PBE predicts that the (111) surface of FeBe3 (space group Pm-3m) has a specific surface energy of 2.2 J/m2.

r²SCAN+rVV10 gives Na2Sn2S3 (space group C2/c) a ΔH_f of -0.9 eV atom⁻¹.